Calculated properties

[ωB97M-V//ωB97X-D3(BJ)] gaseous Zr(SiCl3)Cl2, name: dichloro(trichlorosilyl)zirconium (remark: not checked against measurements): adiabatic electron affinity (the anion is rearranged) = 3.64 eV
[r2SCAN+rVV10] SiOCH model surface of methylated a-SiO2 (2.8 Si-CH3/nm², 1.4 OH/nm²), bis(ethylcyclopentadienyl)ruthenium adsorbed on a full inhibitor layer of HCOOH (bound by HCOOH + OH* → CHO2* + H2O; 1.4 per nm²), less one molecule per cell,, in-plane cell area 1.45 nm² (remark: not checked against measurements; one patch of a glass that a learned potential made; the slab may have a lower form): molecular adsorption energy (negative if bound) = -0.66 eV
[r2SCAN meta-GGA] (001)-oriented monoclinic HfO2 between two (111)-oriented TiN electrodes, O atom (bonded to 1 Hf at 2.06 Å and 3 Ti at 2.12 to 2.19 Å; 1.2 Å outside the electrode's outer plane) in a stack (remark: one small model of the interface): Bader charge of O (ground state) = -1.39 e
[transition-state theory on ωB97M-V//r2SCAN+rVV10] β-Si3N4(0001) surface terminated with 6.0 Si-H and 6.0 NH groups per nm², (dimethylamino)trimethylsilane adsorbed, at a gas pressure of 10 Pa, in a 1.50 nm² simulation cell (remark: not checked against measurements): log10 of the equilibrium fractional coverage by the intact molecule, ignoring reactions (250 °C) = -7.9
[r2SCAN meta-GGA] fcc Ir, iridium-vacancy-assisted migration of iridium-site silicon, path: the lowest for long-range travel: migration barrier = 1.70 eV
[r2SCAN meta-GGA] amorphous multicomponent oxide with In, Ga and Zn cations in a mole ratio of 1:1:2, In atom (bonded to 6 O at 2.12 to 2.30 Å), pristine structure from quench run 6 (remark: such values missed their lab check, which had only other elements; a learned potential made the glass): quadrupole coupling C_Q of ¹¹⁵In = -128 MHz, field-gradient asymmetry η = 0.75
[one-shot HSE06 on r2SCAN+rVV10 orbitals and geometries] free-standing (0001) film of 4 cation layers cut from layered hexagonal (P63/mmc) GaN, indexed with a = 3.3 Å, b = 3.3 Å, c = 4.7 Å, no adsorbates (remark: not checked against measurements; the k-mesh can miss a band edge): ionisation energy (face with the higher vacuum level) = 5.93 eV, ionisation energy (face with the lower vacuum level) = 5.90 eV, electron affinity (face with the higher vacuum level) = 2.98 eV, electron affinity (face with the lower vacuum level) = 2.95 eV, calculated band gap (counting any surface states) = 2.95 eV
[r2SCAN with semicore states] amorphous In-Ga-Zn oxide (In:Ga:Zn = 1:3:6), O atom (bonded to 1 In and 2 Zn at 1.92 to 2.08 Å), defect-free, quenched sample 2 (remark: such values missed their lab check; a learned potential made the glass): quadrupole coupling C_Q of ¹⁷O = 5.29 MHz
[PBEsol + dilute-defect thermodynamics with r2SCAN vibrations] Mo-Al compound Mo3Al (space group Pm-3n), aluminum self-interstitial (Al(i)), most stable open-site configuration found, dumbbells excluded (remark: not checked against measurements): log10 of the equilibrium concentration per lattice site at 400 °C (stoichiometric crystal) = -48.8, log10 of the equilibrium concentration per lattice site at 400 °C (0.2 at.% excess Al) = -43.8, log10 of the equilibrium concentration per lattice site at 400 °C (0.2 at.% excess Mo) = -53.7
[HSE06 hybrid DFT] V_O + N near the interface of a-SiO2 on a-InGaZnO4 (model 2), z = 0.5 Å into amorphous InGaZnO4, with z = 0 at interface 2 (remark: one site in one model): net spin moment (charge state -1) = 0.00 μB, length of the N atom's shortest bond, to Si (charge state -1) = 1.725 Å, intrinsic atomic orbital (IAO) charge of the N atom (charge state -1) = -1.17 e
[LAK on r2SCAN geometries] amorphous In-Zn oxide (In:Zn = 2:1), O atom (bonded to 3 In; to 4 In without the defect; 3.12 Å from the defect) at an O vacancy holding one H (charge +1; as H on metal; the missing O was bonded to 4 In; nearest metals In at 2.1 Å, In at 2.2 Å, In at 2.6 Å, In at 3.0 Å and In at 3.5 Å) (remark: such values missed their lab check; a learned potential made the glass; the sign means little, as η is near 1): quadrupole coupling C_Q of ¹⁷O = -2.71 MHz
[LAK] calcium platinum silicide (CaPtSi) (space group P21/c), after r2SCAN structural relaxation, unit cell with b < a < c: product ρλ of resistivity and mean free path (constant mean free path, from the conductivity's mean over directions) = 38.5 ×10⁻¹⁶ Ω m²